Simulation summary

Crystal  Symmetry  System  Method  Theoretical Eg^dir [eV]
CuScSeTe  R3m  -3% [11-20] uniaxial strain  B3PW91  1.800
Rb2InBiBr6  R3  -  LDA  1.629
Mg2BeCd2HgTe6  Pm  -  LDA  0.940
scandium phosphate  P6_222  -  DD-RSH-CAM  9.525